Relaxed structures from a DFT study of one H2 molecule in amorphous ZnSnO3

They can include metastable forms, forms that only their symmetry keeps from distorting, and reference structures, such as a clean host or a free molecule. Many lattices were held, and may come from another functional. Learned potentials proposed many of the starting structures, and made any amorphous part.

A cell of the film with one added H2 (2 H, 63 O, 21 Sn and 21 Zn atoms), relaxed in r2SCAN+rVV10:
107
Lattice="10.7481 0.1436 -0.1822 0.1465 10.5261 0.0499 -0.184 0.0464 11.1782" pbc="T T T"
O 6.605 7.501 -0.065
O 6.521 1.893 -0.021
O 1.63 6.431 0.528
Sn 4.801 8.209 0.55
Zn 6.243 5.47 0.565
O 4.532 6.249 0.691
O 0.065 1.193 0.794
O 9.318 3.925 0.82
O 5.835 9.945 0.789
Zn 7.889 8.662 0.993
O 9.213 7.087 1.089
Sn 3.082 5.038 1.16
O 3.402 1.141 1.278
O 1.544 3.634 1.389
Sn 0.296 7.628 1.48
O 9.006 10.264 1.506
Zn 5.484 1.412 1.663
O 1.167 9.349 1.924
O 4.369 3.541 1.988
O 7.055 4.943 2.167
Sn 10.49 0.431 2.44
O 3.977 8.424 2.371
Sn 8.457 3.458 2.528
Sn 2.713 2.508 2.638
Zn 2.899 10.114 2.569
O 6.787 7.929 2.655
O 6.827 2.317 3.039
O 3.126 5.527 3.119
O 1.491 1.111 3.343
O 9.695 2.102 3.329
O 0.724 6.942 3.343
O 4.637 0.324 3.531
O 9.221 5.084 3.588
Sn 7.535 6.293 3.587
Zn 5.335 3.685 3.751
Sn 5.504 9.021 3.781
Sn 2.841 7.256 3.997
O 10.404 9.915 4.148
O 3.589 2.711 4.44
O 2.631 9.183 4.472
Zn 6.959 1.37 4.76
O 6.546 4.951 4.751
Sn 0.123 5.606 4.784
O 4.825 7.448 4.792
O 8.66 7.462 4.769
O 1.03 3.837 4.877
O 6.962 9.873 4.938
Zn 0.307 2.067 4.996
Zn 3.478 0.809 5.186
H 8.779 2.977 5.279
H 8.764 3.725 5.272
Sn 8.965 9.434 5.393
O 1.905 6.316 5.554
Zn 2.787 4.046 5.717
Zn 1.235 9.565 5.708
O 8.598 0.918 5.921
O 5.902 2.513 5.897
O 1.561 0.938 6.043
O 10.071 5.825 6.464
O 10.579 8.847 6.545
O 4.303 4.947 6.58
Sn 6.323 4.295 6.706
Zn 8.432 6.784 6.669
Zn 4.619 6.894 6.704
O 4.609 10.592 6.795
Zn 6.493 9.943 7.071
O 6.65 6.302 7.184
O 3.226 8.133 7.19
O 8.097 8.808 7.161
O 10.484 2.648 7.261
Zn 1.629 7.018 7.34
Zn 4.892 1.861 7.58
O 3.03 2.812 7.57
O 8.074 3.713 7.641
Sn 8.688 1.738 7.771
Zn 10.014 4.493 7.831
Sn 1.451 1.637 7.974
O 6.827 0.987 8.247
O 1.914 5.269 8.307
Sn 3.796 9.545 8.425
O 5.519 3.56 8.525
Sn 9.721 8.695 8.496
O 9.771 0.175 8.641
O 1.934 10.295 8.618
Sn 3.742 4.591 8.668
O 5.757 8.984 8.796
O 4.643 6.395 8.945
O 0.737 7.635 8.949
O 8.619 7.079 9.06
Sn 6.55 6.973 9.165
O 4.238 0.828 9.413
O 10.324 4.835 9.768
O 1.314 2.221 9.904
O 8.906 2.251 9.86
Zn 7.021 3.277 9.896
Zn 1.082 5.965 9.875
Sn 6.074 0.257 10.083
O 7.119 5.182 10.189
Zn 1.48 9.123 10.167
O 3.333 8.817 10.349
O 7.9 9.705 10.264
O 3.358 4.019 10.58
Sn 9.278 0.346 10.709
Zn 3.154 2.011 10.674
O 10.463 9.066 10.678
Zn 8.888 5.779 10.841
Sn -0.08 3.062 11.11

A cell of the film with one added H2 (2 H, 63 O, 21 Sn and 21 Zn atoms), relaxed in r2SCAN+rVV10:
107
Lattice="10.7481 0.1436 -0.1822 0.1465 10.5261 0.0499 -0.184 0.0464 11.1782" pbc="T T T"
O 6.606 7.505 -0.074
O 6.509 1.878 -0.014
H 1.975 10.39 0.293
O 1.628 6.449 0.521
Sn 4.797 8.21 0.548
Zn 6.257 5.492 0.562
O 10.713 1.4 0.662
O 4.543 6.252 0.708
O 9.329 3.954 0.838
O 5.826 9.943 0.784
Zn 7.888 8.651 1.004
O 9.208 7.075 1.103
Sn 3.081 5.051 1.155
O 3.435 1.18 1.31
O 1.542 3.645 1.366
Sn 0.282 7.64 1.483
O 9.003 10.249 1.517
Zn 5.476 1.409 1.679
O 4.348 3.569 1.994
O 1.138 9.363 1.951
O 7.075 4.96 2.159
O 3.965 8.439 2.369
Sn 10.459 0.452 2.481
Sn 8.453 3.463 2.536
Zn 2.884 10.127 2.636
Sn 2.686 2.533 2.655
O 6.787 7.929 2.663
O 6.816 2.322 3.027
O 3.097 5.532 3.112
O 1.474 1.119 3.326
O 0.699 6.927 3.345
O 9.633 2.099 3.414
O 4.611 0.316 3.556
Sn 7.522 6.287 3.607
Zn 5.32 3.679 3.744
O 9.172 5.016 3.704
Sn 5.511 9.03 3.786
Sn 2.834 7.257 3.996
O 10.407 9.89 4.155
O 3.584 2.729 4.446
O 2.609 9.167 4.49
O 6.505 4.949 4.733
Zn 7.048 1.411 4.759
Sn 0.118 5.588 4.783
O 4.829 7.449 4.781
O 8.653 7.453 4.781
O 1.006 3.808 4.879
O 6.98 9.899 4.932
Zn 0.17 2.085 5.138
Zn 3.483 0.842 5.203
Sn 8.969 9.43 5.399
O 1.925 6.274 5.542
Zn 2.773 4.067 5.707
Zn 1.24 9.58 5.744
O 8.662 0.943 5.905
O 5.914 2.497 5.884
O 1.567 0.956 6.03
O 10.14 5.887 6.489
O 4.312 4.932 6.579
O 10.574 8.868 6.563
Sn 6.339 4.288 6.678
Zn 8.457 6.773 6.684
Zn 4.629 6.878 6.683
O 4.613 10.587 6.793
Zn 6.497 9.95 7.054
O 10.522 2.641 7.227
O 6.663 6.297 7.169
O 3.224 8.098 7.177
O 8.098 8.818 7.164
Zn 1.615 6.985 7.322
O 8.15 3.717 7.445
Zn 4.919 1.856 7.578
O 3.062 2.802 7.585
Sn 8.699 1.754 7.758
Zn 10.056 4.495 7.79
Sn 1.487 1.625 7.973
O 6.837 0.99 8.238
O 1.929 5.249 8.31
Sn 3.808 9.516 8.401
O 5.569 3.557 8.515
Sn 9.709 8.709 8.509
O 1.942 10.26 8.549
O 9.779 0.194 8.656
Sn 3.768 4.584 8.655
O 5.774 8.983 8.777
O 4.659 6.383 8.936
O 0.711 7.599 8.929
O 8.615 7.081 9.054
Sn 6.553 6.973 9.152
O 4.23 0.813 9.419
O 10.317 4.836 9.744
O 8.888 2.28 9.836
O 1.317 2.215 9.91
Zn 7.004 3.272 9.947
Zn 1.092 5.947 9.873
Sn 6.068 0.246 10.075
Zn 1.491 9.029 10.099
O 7.128 5.178 10.181
O 3.362 8.721 10.286
O 7.9 9.708 10.263
O 3.385 4.029 10.572
Sn 9.27 0.348 10.719
Zn 3.201 2.046 10.693
O 10.444 9.049 10.67
H 1.599 0.321 10.787
Zn 8.891 5.79 10.834
Sn -0.09 3.083 11.101

A cell of the film with one added H2 (2 H, 63 O, 21 Sn and 21 Zn atoms), relaxed in r2SCAN+rVV10:
107
Lattice="10.7481 0.1436 -0.1822 0.1465 10.5261 0.0499 -0.184 0.0464 11.1782" pbc="T T T"
O 6.607 7.497 -0.073
O 6.54 1.871 0.012
O 1.639 6.431 0.521
Sn 4.796 8.203 0.549
Zn 6.262 5.494 0.561
O 4.536 6.24 0.676
O 5.78 9.947 0.748
O 0.035 1.217 0.801
O 9.326 3.935 0.839
Zn 7.923 8.601 0.957
Sn 3.088 5.026 1.141
O 9.244 7.064 1.08
O 3.375 1.151 1.287
O 1.535 3.642 1.383
Sn 0.311 7.633 1.484
O 9.106 10.174 1.468
Zn 5.429 1.477 1.657
O 1.189 9.352 1.902
O 4.357 3.518 1.978
O 7.094 5.001 2.156
O 3.993 8.411 2.379
H 7.663 10.538 2.436
Sn 10.517 0.441 2.45
Sn 8.454 3.486 2.553
Zn 2.914 10.108 2.581
Sn 2.676 2.517 2.657
O 6.806 7.952 2.671
H 6.916 0.173 2.823
O 6.797 2.422 3.088
O 3.145 5.508 3.102
O 0.722 6.911 3.341
O 1.49 1.098 3.357
O 9.646 2.084 3.36
O 4.591 0.32 3.553
Sn 7.509 6.305 3.627
O 9.166 5.028 3.729
Zn 5.287 3.722 3.751
Sn 5.514 9.039 3.801
Sn 2.86 7.233 3.988
O 10.383 9.877 4.12
O 3.573 2.738 4.445
O 2.612 9.146 4.462
O 6.487 4.97 4.746
Zn 7.015 1.429 4.784
Sn 0.127 5.583 4.79
O 4.841 7.446 4.79
O 8.645 7.471 4.791
O 0.992 3.795 4.892
O 6.927 9.889 5.042
Zn 0.144 2.068 5.132
Zn 3.463 0.839 5.202
Sn 8.96 9.444 5.403
O 1.942 6.259 5.538
Zn 2.762 4.046 5.737
Zn 1.236 9.565 5.691
O 8.668 0.966 5.875
O 5.893 2.503 5.913
O 1.545 0.935 6.04
O 10.149 5.899 6.496
O 10.587 8.875 6.54
O 4.308 4.938 6.594
Sn 6.329 4.295 6.69
Zn 8.461 6.783 6.688
Zn 4.629 6.887 6.697
O 4.58 10.597 6.806
Zn 6.481 9.932 7.076
O 10.509 2.647 7.219
O 6.668 6.304 7.176
O 3.226 8.111 7.184
O 8.123 8.818 7.184
Zn 1.628 6.986 7.316
O 8.144 3.724 7.443
Zn 4.904 1.856 7.589
O 3.042 2.804 7.579
Sn 8.687 1.759 7.745
Zn 10.058 4.498 7.791
Sn 1.465 1.622 7.973
O 6.838 0.985 8.239
O 1.93 5.251 8.309
Sn 3.791 9.532 8.415
O 5.564 3.559 8.53
Sn 9.748 8.699 8.489
O 9.773 0.195 8.623
O 1.935 10.286 8.629
Sn 3.764 4.582 8.668
O 5.761 8.98 8.784
O 4.66 6.386 8.946
O 0.753 7.622 8.928
O 8.629 7.088 9.069
Sn 6.562 6.974 9.153
O 4.239 0.83 9.413
O 10.328 4.831 9.746
O 8.891 2.277 9.832
O 1.296 2.209 9.901
Zn 1.091 5.962 9.867
Zn 7.003 3.269 9.957
Sn 6.068 0.25 10.082
O 7.133 5.175 10.18
Zn 1.496 9.092 10.168
O 3.339 8.786 10.329
O 7.902 9.718 10.276
O 3.364 3.997 10.572
O 10.47 9.065 10.644
Sn 9.298 0.351 10.677
Zn 3.135 1.987 10.673
Zn 8.901 5.777 10.822
Sn -0.085 3.076 11.106

A cell of the film (63 O, 21 Sn and 21 Zn atoms), relaxed in r2SCAN+rVV10:
105
Lattice="10.878 0.0049 -0.1555 0.0047 10.8678 -0.1958 -0.1548 -0.1959 11.0215" pbc="T T T"
Zn 7.25 6.856 -0.071
Sn 6.341 3.477 0.021
O 10.416 9.446 -0.038
O 2.482 2.197 0.398
O 6.061 5.364 0.487
Sn 6.517 9.687 0.461
Sn 9.3 4.961 0.637
O 2.558 10.07 0.667
Sn 4.356 6.456 0.9
Zn 0.589 2.671 0.951
O 3.267 4.726 0.956
Zn 0.745 10.505 1.048
O 8.097 3.397 1.063
O 5.806 7.888 1.128
Zn 9.321 8.439 1.229
O 8.62 6.578 1.6
O 5.234 10.648 1.621
O 5.408 2.828 1.741
Zn 1.103 6.956 1.719
O 10.754 1.175 1.799
O 2.964 7.798 2.012
Sn 3.363 2.978 2.108
O 7.753 9.29 2.17
O 10.141 4.301 2.321
Sn 3.505 9.911 2.427
O 10.704 8.032 2.702
Zn 5.969 1.244 2.873
O 1.494 3.006 2.9
O 4.912 6.122 2.884
O 7.889 1.265 2.974
Sn 8.721 3.003 3.045
Zn 6.344 7.876 3.034
O 3.501 1.089 3.158
O 1.735 5.785 3.188
Zn 5.633 4.373 3.326
O 1.643 10.199 3.364
Zn 9.162 6.944 3.563
Zn 8.393 10.448 3.554
Sn 0.657 1.236 3.837
O 7.415 4.23 3.829
Sn 3.325 6.93 3.862
O 4.52 8.789 3.873
O 3.992 3.568 3.975
Sn 0.555 4.471 4.111
O 10.19 10.755 4.224
O 10.277 2.736 4.354
O 7.35 7.24 4.54
Sn 0.414 9.032 4.591
O 9.872 5.517 4.716
O 5.82 1.534 4.816
Sn 3.881 1.794 5.083
O 1.881 7.722 5.147
O 7.25 10.043 5.172
Zn 7.689 5.406 5.323
O 9.749 8.151 5.341
O 1.839 1.909 5.359
O 3.96 6.125 5.538
Zn 5.235 9.605 5.55
Zn 7.257 1.1 6.02
O 1.461 4.712 5.987
O 3.761 -0.019 6.1
Sn 7.914 8.456 6.253
O 0.837 9.964 6.427
Zn 10.222 6.286 6.463
Zn 4.885 4.777 6.704
O 9.01 1.542 6.758
O 3.796 2.975 6.84
O 6.746 4.427 6.756
Sn 2.447 6.611 6.844
O 8.337 6.652 7.01
Sn 1.733 3.069 7.104
O 6.025 8.682 7.16
Sn 10.36 0.271 7.436
O 3.3 8.374 7.54
Sn 2.56 10.303 7.483
O 8.989 9.565 7.729
O 9.805 4.594 7.811
O 6.507 1.126 7.86
O 1.224 1.346 7.936
O 0.756 6.724 7.922
O 3.885 5.796 8.026
Zn 4.864 2.052 8.222
Sn 7.844 5.16 8.318
Zn 8.219 1.947 8.587
Zn 5.863 10.459 8.561
Sn 4.842 7.521 8.683
O 1.716 4.104 8.83
O 3.868 0.435 8.861
O 6.403 6.355 9.1
O 1.535 9.892 9.184
O 9.741 0.828 9.328
Sn 0.161 5.343 9.405
O 7.501 3.484 9.476
Sn 8.888 9.978 9.747
O 5.234 9.172 9.787
O 4.665 2.987 9.854
O 8.969 5.852 9.969
Zn 2.894 3.635 10.245
Zn 1.834 8.237 10.157
O 3.524 7.133 10.261
Zn 2.762 0.315 10.463
O 7.844 8.428 10.527
O 7.222 0.144 10.575
O 10.707 3.922 10.731
O 0.795 6.657 10.827

A cell of the film with one added H2 (2 H, 63 O, 21 Sn and 21 Zn atoms), relaxed in r2SCAN+rVV10:
107
Lattice="10.878 0.0049 -0.1555 0.0047 10.8678 -0.1958 -0.1548 -0.1959 11.0215" pbc="T T T"
Zn 7.261 6.862 -0.07
Sn 6.356 3.458 0.023
O 10.331 9.565 0.04
O 2.483 2.19 0.407
O 6.086 5.348 0.495
Sn 6.5 9.688 0.451
Sn 9.297 4.961 0.651
O 2.554 10.07 0.674
Sn 4.378 6.435 0.896
Zn 0.599 2.696 0.975
O 3.276 4.715 0.957
Zn 0.759 10.553 1.037
O 8.112 3.382 1.063
O 5.811 7.88 1.118
Zn 9.305 8.466 1.255
O 8.628 6.591 1.606
O 5.219 10.646 1.613
O 5.417 2.818 1.743
Zn 1.1 6.965 1.722
O 10.748 1.205 1.818
O 2.971 7.793 2.003
Sn 3.374 2.971 2.113
O 7.726 9.293 2.176
O 10.142 4.303 2.331
Sn 3.498 9.905 2.434
O 10.701 8.034 2.713
Zn 5.974 1.231 2.863
O 1.507 3.011 2.91
O 4.922 6.114 2.88
O 7.893 1.255 2.977
Sn 8.734 2.987 3.046
Zn 6.349 7.876 3.032
O 3.486 1.082 3.158
O 1.734 5.788 3.186
Zn 5.644 4.366 3.328
O 1.635 10.196 3.373
Zn 9.166 6.935 3.569
Zn 8.396 10.441 3.557
Sn 0.661 1.233 3.847
O 7.426 4.215 3.828
Sn 3.331 6.925 3.85
O 4.521 8.782 3.867
O 4.004 3.558 3.979
Sn 0.563 4.469 4.113
O 10.187 10.757 4.253
O 10.286 2.736 4.36
O 7.353 7.224 4.539
Sn 0.414 9.025 4.602
O 9.877 5.511 4.724
O 5.806 1.501 4.803
Sn 3.876 1.781 5.083
O 1.893 7.722 5.142
O 7.23 10.028 5.153
Zn 7.708 5.389 5.323
O 1.839 1.901 5.364
O 9.748 8.146 5.353
O 3.98 6.115 5.519
Zn 5.219 9.6 5.549
Zn 7.243 1.083 6.004
O 1.478 4.696 5.978
O 3.741 -0.034 6.101
Sn 7.898 8.45 6.243
Zn 10.227 6.276 6.468
O 0.809 9.937 6.457
O 8.984 1.592 6.719
Zn 4.898 4.758 6.692
O 3.797 2.969 6.835
O 6.762 4.42 6.758
Sn 2.474 6.595 6.824
O 8.345 6.655 7.02
Sn 1.735 3.062 7.107
O 6.009 8.664 7.151
Sn 10.321 0.304 7.384
O 3.291 8.364 7.549
Sn 2.54 10.291 7.491
O 8.892 9.662 7.678
O 6.49 1.117 7.842
O 9.812 4.599 7.826
O 1.2 1.34 7.926
O 0.794 6.675 7.895
O 3.907 5.784 8.01
Zn 4.862 2.056 8.22
Sn 7.847 5.16 8.325
Zn 8.194 1.959 8.55
Zn 5.837 10.46 8.553
Sn 4.851 7.514 8.67
H 10.14 8.022 8.651
O 1.726 4.087 8.837
O 3.852 0.444 8.852
O 6.409 6.354 9.106
O 1.549 9.876 9.209
O 9.725 0.849 9.292
Sn 0.181 5.337 9.412
H 10.037 7.838 9.37
O 7.501 3.479 9.473
Sn 8.853 10.021 9.733
O 5.21 9.172 9.78
O 4.674 2.976 9.86
O 8.955 5.835 9.988
Zn 2.905 3.617 10.25
Zn 1.898 8.235 10.18
O 3.541 7.101 10.255
Zn 2.767 0.315 10.465
O 7.83 8.449 10.509
O 7.182 0.169 10.571
O 10.722 3.941 10.75
O 0.79 6.68 10.828

A cell of the film with one added H2 (2 H, 63 O, 21 Sn and 21 Zn atoms), relaxed in r2SCAN+rVV10:
107
Lattice="10.878 0.0049 -0.1555 0.0047 10.8678 -0.1958 -0.1548 -0.1959 11.0215" pbc="T T T"
Zn 7.221 6.844 -0.057
Sn 6.334 3.475 -0.004
O 10.459 9.375 0.028
O 2.465 2.205 0.364
O 6.018 5.359 0.472
Sn 6.496 9.684 0.463
Sn 9.299 4.969 0.626
O 2.533 10.066 0.58
Zn 0.553 2.613 0.864
O 3.243 4.728 0.931
Sn 4.317 6.468 0.881
O 8.082 3.418 1.052
O 5.773 7.892 1.123
Zn 0.732 10.445 1.186
Zn 9.294 8.414 1.279
O 8.584 6.565 1.603
O 5.218 10.678 1.593
O 5.392 2.831 1.717
Zn 1.085 6.957 1.716
O 10.749 1.184 1.789
O 2.941 7.823 2.001
Sn 3.339 2.979 2.084
O 7.719 9.306 2.181
O 10.138 4.328 2.314
Sn 3.497 9.917 2.366
O 10.681 8.003 2.731
Zn 5.97 1.262 2.868
O 1.486 3.017 2.895
O 4.888 6.141 2.867
O 7.89 1.313 2.974
Sn 8.702 3.062 3.047
Zn 6.33 7.884 3.027
O 3.483 1.091 3.133
O 1.749 5.8 3.178
Zn 5.618 4.384 3.256
O 1.615 10.185 3.263
Zn 8.384 10.48 3.533
Zn 9.145 6.925 3.577
Sn 0.642 1.26 3.832
O 7.406 4.356 3.757
O 4.521 8.815 3.842
Sn 3.321 6.962 3.859
O 4.001 3.565 3.95
Sn 0.566 4.488 4.096
O 10.192 10.74 4.13
O 10.272 2.758 4.348
O 7.363 7.308 4.54
Sn 0.405 9.047 4.588
O 9.885 5.522 4.713
O 5.842 1.49 4.828
Sn 3.901 1.799 5.056
O 1.88 7.742 5.143
O 7.311 10.06 5.191
Zn 7.579 5.495 5.313
O 1.85 1.892 5.353
O 9.781 8.167 5.407
O 3.951 6.147 5.536
Zn 5.309 9.639 5.491
H 7.82 3.058 5.655
H 8.522 2.77 5.764
O 1.473 4.707 5.977
O 3.817 -0.018 6.065
Zn 7.341 1.056 6.086
Sn 7.967 8.496 6.313
O 0.907 10.028 6.357
Zn 10.202 6.28 6.458
O 6.687 4.494 6.749
Zn 4.824 4.769 6.7
O 3.807 2.96 6.83
Sn 2.426 6.612 6.837
O 9.183 1.315 6.943
O 8.316 6.651 7.004
Sn 1.739 3.058 7.09
O 6.047 8.719 7.156
Sn 2.627 10.297 7.416
O 3.295 8.37 7.552
Sn 10.566 0.127 7.739
O 9.782 4.587 7.796
O 6.551 1.131 7.886
O 0.737 6.729 7.918
O 9.075 9.487 7.878
O 1.361 1.353 8.004
O 3.853 5.798 8.034
Zn 4.877 2.016 8.211
Sn 7.825 5.157 8.314
Zn 5.91 10.43 8.54
Zn 8.321 1.898 8.65
Sn 4.823 7.514 8.691
O 1.701 4.115 8.807
O 3.891 0.377 8.863
O 1.385 9.925 9.043
O 6.391 6.358 9.106
Sn 0.144 5.339 9.39
O 9.821 0.811 9.549
O 7.506 3.457 9.451
O 4.657 2.972 9.829
O 5.258 9.157 9.776
Sn 8.905 9.961 9.866
O 8.956 5.851 9.957
Zn 2.891 3.643 10.212
Zn 1.739 8.28 10.161
O 3.476 7.174 10.255
Zn 2.706 0.342 10.408
O 7.225 0.138 10.602
O 7.844 8.411 10.586
O 10.685 3.909 10.705
O 0.77 6.646 10.824

A cell of the film with one added H2 (2 H, 63 O, 21 Sn and 21 Zn atoms), relaxed in r2SCAN+rVV10:
107
Lattice="10.878 0.0049 -0.1555 0.0047 10.8678 -0.1958 -0.1548 -0.1959 11.0215" pbc="T T T"
Zn 7.257 6.855 -0.067
Sn 6.333 3.494 0.016
O 10.467 9.435 -0.039
H 4.871 0.849 0.401
O 2.458 2.224 0.376
O 6.063 5.373 0.497
Sn 6.561 9.675 0.484
Sn 9.292 4.945 0.626
O 2.585 10.089 0.665
Zn 0.574 2.664 0.944
O 3.266 4.736 0.945
Sn 4.358 6.466 0.902
O 8.081 3.393 1.068
O 5.824 7.882 1.131
Zn 0.766 10.483 1.11
Zn 9.359 8.413 1.212
O 8.632 6.564 1.594
O 5.403 2.853 1.747
Zn 1.11 6.946 1.714
O 10.746 1.169 1.799
O 5.322 10.556 1.768
O 2.963 7.799 2.015
Sn 3.347 2.992 2.098
O 7.805 9.256 2.175
O 10.136 4.288 2.314
Sn 3.512 9.902 2.439
O 10.717 8.022 2.701
Zn 5.967 1.275 2.896
O 1.484 3.002 2.899
O 4.908 6.123 2.885
O 7.887 1.266 2.982
Sn 8.711 3.007 3.05
Zn 6.336 7.878 3.044
O 3.518 1.093 3.134
O 1.736 5.776 3.184
Zn 5.628 4.376 3.323
O 1.632 10.202 3.34
Zn 9.152 6.953 3.554
Zn 8.387 10.444 3.551
Sn 0.638 1.243 3.84
O 7.408 4.233 3.836
Sn 3.32 6.921 3.868
O 4.504 8.762 3.892
O 3.977 3.573 3.966
Sn 0.546 4.473 4.107
O 10.185 10.752 4.22
O 10.266 2.742 4.362
O 7.343 7.244 4.547
Sn 0.412 9.029 4.585
O 9.864 5.524 4.708
O 5.817 1.559 4.839
Sn 3.871 1.801 5.07
O 1.874 7.718 5.15
O 7.243 10.048 5.175
Zn 7.689 5.41 5.327
O 9.743 8.156 5.335
O 1.831 1.906 5.353
O 3.951 6.11 5.543
Zn 5.233 9.6 5.547
Zn 7.251 1.099 6.034
O 1.446 4.714 5.985
O 3.747 -0.031 6.052
Sn 7.916 8.462 6.257
O 0.828 9.963 6.417
Zn 10.22 6.284 6.46
Zn 4.882 4.775 6.719
O 9.004 1.539 6.767
O 3.784 2.98 6.829
O 6.745 4.428 6.763
Sn 2.445 6.607 6.849
O 8.337 6.657 7.012
Sn 1.721 3.07 7.098
O 6.024 8.691 7.168
Sn 10.359 0.272 7.442
Sn 2.557 10.293 7.446
O 3.304 8.374 7.537
O 8.996 9.566 7.738
O 9.802 4.596 7.803
O 6.508 1.124 7.884
O 1.216 1.349 7.93
O 0.75 6.731 7.921
O 3.884 5.803 8.037
Zn 4.857 2.052 8.202
Sn 7.843 5.163 8.319
Zn 5.868 10.442 8.549
Zn 8.224 1.946 8.599
Sn 4.842 7.529 8.695
O 3.843 0.44 8.806
O 1.71 4.113 8.817
O 6.405 6.36 9.105
O 1.523 9.891 9.159
O 9.754 0.831 9.335
Sn 0.155 5.345 9.401
O 7.519 3.489 9.491
O 4.676 3.056 9.802
O 5.263 9.179 9.804
Sn 8.923 9.975 9.764
O 8.975 5.853 9.965
Zn 2.895 3.653 10.229
Zn 1.818 8.249 10.166
O 3.523 7.155 10.27
Zn 2.67 0.336 10.415
O 7.88 8.415 10.532
O 7.273 0.133 10.617
H 4.723 0.972 10.74
O 10.699 3.915 10.719
O 0.798 6.653 10.824

A cell of the film with one added H2 (2 H, 63 O, 21 Sn and 21 Zn atoms), relaxed in r2SCAN+rVV10:
107
Lattice="10.878 0.0049 -0.1555 0.0047 10.8678 -0.1958 -0.1548 -0.1959 11.0215" pbc="T T T"
Zn 7.263 6.852 -0.069
O 10.339 9.546 -0.11
Sn 6.378 3.469 0.028
O 2.602 2.207 0.463
O 6.107 5.353 0.524
Sn 6.51 9.687 0.46
Sn 9.316 4.973 0.657
O 2.516 10.1 0.736
Zn 0.71 10.66 0.832
Sn 4.387 6.45 0.915
O 3.295 4.738 0.977
Zn 0.667 2.763 1.055
O 8.142 3.377 1.052
O 5.828 7.885 1.137
Zn 9.35 8.482 1.195
O 8.663 6.607 1.601
O 5.204 10.641 1.609
Zn 1.115 6.989 1.729
O 5.462 2.828 1.757
O 10.76 1.205 1.863
O 2.981 7.802 2.027
Sn 3.424 2.998 2.149
O 7.77 9.296 2.161
O 10.166 4.287 2.33
Sn 3.476 9.919 2.471
O 10.715 8.08 2.687
Zn 5.992 1.219 2.845
O 1.542 3.026 2.929
O 4.93 6.118 2.899
O 7.912 1.224 2.975
Sn 8.77 2.95 3.032
Zn 6.345 7.901 3.05
O 3.476 1.094 3.182
O 1.733 5.792 3.191
Zn 5.69 4.385 3.327
O 1.67 10.206 3.501
Zn 9.169 6.949 3.552
Zn 8.427 10.422 3.575
O 7.463 4.171 3.828
Sn 0.699 1.22 3.863
Sn 3.334 6.916 3.868
O 4.515 8.786 3.89
O 4.048 3.576 4.007
Sn 0.57 4.471 4.13
O 10.312 2.729 4.363
O 7.326 7.177 4.532
O 10.195 -0.08 4.588
Sn 0.422 9.005 4.615
O 9.881 5.519 4.721
O 5.785 1.469 4.773
Sn 3.877 1.79 5.103
O 7.207 9.991 5.13
O 1.874 7.686 5.153
Zn 7.74 5.341 5.32
O 9.706 8.138 5.283
O 1.852 1.937 5.368
O 3.97 6.132 5.551
Zn 5.172 9.59 5.587
Zn 7.188 1.048 5.966
O 1.46 4.712 6.012
O 3.723 -0.015 6.146
Sn 7.856 8.398 6.207
Zn 10.227 6.274 6.476
O 0.802 9.837 6.508
O 8.91 1.609 6.621
Zn 4.887 4.781 6.703
O 6.749 4.414 6.762
O 3.786 2.982 6.851
Sn 2.447 6.609 6.853
O 8.345 6.632 7.009
Sn 1.718 3.06 7.126
Sn 10.24 0.264 7.17
O 5.992 8.646 7.158
Sn 2.508 10.314 7.534
O 3.277 8.377 7.564
O 8.917 9.545 7.609
O 6.46 1.101 7.816
O 1.107 1.311 7.843
O 9.812 4.584 7.827
O 0.754 6.716 7.937
O 3.876 5.786 8.035
Zn 4.863 2.082 8.227
Sn 7.841 5.162 8.326
Zn 8.157 1.994 8.456
Zn 5.81 10.472 8.569
Sn 4.832 7.517 8.686
O 3.844 0.483 8.871
O 1.715 4.068 8.863
O 9.608 0.789 9.101
O 6.391 6.346 9.107
O 1.603 9.891 9.278
Sn 0.169 5.344 9.42
O 7.51 3.475 9.463
Sn 8.805 9.957 9.623
O 5.19 9.181 9.796
O 4.7 3.018 9.856
O 8.963 5.845 9.978
H 0.02 1.205 10.196
Zn 1.859 8.216 10.173
Zn 2.923 3.629 10.27
O 3.537 7.111 10.279
O 7.184 0.141 10.542
Zn 2.899 0.285 10.545
H 0.715 1.283 10.546
O 7.815 8.424 10.493
O 0.775 6.687 10.837
O -0.135 3.956 10.924
